First-principles data

At the DFT-r2SCAN level, the (110) surface of LaSiAs3 (space group Pna21) shows an ionization energy of 4.43 eV.